Mg on W's site in free-standing monolayer 2H-WSe2 | HSE06 (remark: the spin is unsure; such sites, shapes and spins missed their lab check) | net spin moment (charge 0): 2 μB | net spin moment (charge -1): 3 μB | net spin moment (charge -2): 2 μB
an As vacancy near the interface of Al2O3 on cation-terminated In0.5Ga0.5As(001), 4.8 Å into the In0.5Ga0.5As from interface 2, the lower cation-terminated (001) face of In0.5Ga0.5As against Al2O3, at a site bonded to 2 Ga + 2 In | HSE06 (remark: one site in one model) | net spin moment (charge state -1): 0.00 μB | shortest distance across the vacancy, Ga-In (charge state -1): 2.89 Å
Ge_B defect in a freestanding h-BN monolayer | HSE06 (remark: such sites, shapes and spins missed their lab check) | net spin moment (charge +1): 0.0 μB | distance from the Ge atom to its nearest neighbour, N (charge +1): 1.71 Å | Bader charge of the Ge atom (charge +1): 2.11 e | net spin moment (charge 0): 1 μB | distance from the Ge atom to its nearest neighbour, N (charge 0): 1.81 Å | Bader charge of the Ge atom (charge 0): 1.63 e
O vacancy close to the Si(001)/Al2O3 interface, 1.4 Å into the amorphous Al2O3 from interface 1, the upper (001) face of Si against Al2O3, at a site bonded to 2 Al + 1 Si | HSE06 (remark: one site in one model) | net spin moment (charge state +2): 0.00 μB | shortest distance across the vacancy, Al-Al (charge state +2): 3.05 Å
one O atom on defective freestanding ML h-BN (single V_N), the relaxed defect's two sides differ, and one is called the upper, where it lands from below | RPBE-D3(0) on r2SCAN+rVV10 geometries | net spin moment: 1 μB
interstitial H near the interface of Si4O5N2 on Si(001), 4.3 Å into the amorphous Si4O5N2 from interface 1, bonded to 1 N at charge +1, bonded to 1 Si at charge -1 | HSE06 (remark: one site in one model) | net spin moment (charge state 0): 1 μB | intrinsic atomic orbital (IAO) charge of the H atom (charge state 0): 0.01 e | largest Hirshfeld spin of one atom, on H (charge state 0): 0.79 μB
O vacancy with added 2 H near the interface of HfO2/SiO2 on Si0.75Ge0.25(001) strained to Si, 0.1 Å into the amorphous SiO2 from interface 1, the upper (001) face of Si0.75Ge0.25 against SiO2 | HSE06 (remark: one site in one model; the passivant doesn't stay bonded at the defect; its depth differs with its charge) | net spin moment (charge state +2): 0.00 μB
a Si dangling bond (backed by three N) with P in place of the Si near the interface of SiO2 on Si3N4, 6.8 Å into the amorphous Si3N4 from interface 1 | HSE06 (remark: one site in one model) | net spin moment (charge state -2): 0.00 μB | length of the P atom's shortest bond, to N (charge state -2): 1.767 Å | intrinsic atomic orbital (IAO) charge of the P atom (charge state -2): 0.33 e
one oxygen atom on suspended defect-free monolayer 1H-MoS2, at the transition state for passing through | r2SCAN+rVV10 (remark: bonds of the sheet break open) | net spin moment: 0.00 μB
Ag_Sn defect in a free-standing SnO monolayer | HSE06 (remark: such sites, shapes and spins missed their lab check) | net spin moment (charge +2): 1 μB | distance from the Ag atom to its nearest neighbour, O (charge +2): 2.34 Å | Bader charge of the Ag atom (charge +2): 0.51 e | net spin moment (charge +1): 0.0 μB | distance from the Ag atom to its nearest neighbour, O (charge +1): 2.38 Å | Bader charge of the Ag atom (charge +1): 0.50 e
a C vacancy near the interface of SiO2 on 4H-SiC(11-20), 0.8 Å into the 4H-SiC from interface 2, at a site bonded to 1 O + 3 Si | HSE06 (remark: one site in one model) | net spin moment (charge state -4): 0.00 μB | shortest distance across the vacancy, O-Si (charge state -4): 1.80 Å
near-interface Ge dangling-bond defect in Al2O3/Ge(001) (three Ge neighbors) after substitution of N for the undercoordinated atom, 0.3 Å into the Ge from interface 1, the upper (001) face of Ge against Al2O3 | HSE06 (remark: one site in one model; the defect moves or rebonds away from this site) | net spin moment (charge state +2): 0.00 μB | length of the N atom's shortest bond, to Ge (charge state +2): 1.878 Å | intrinsic atomic orbital (IAO) charge of the N atom (charge state +2): -0.86 e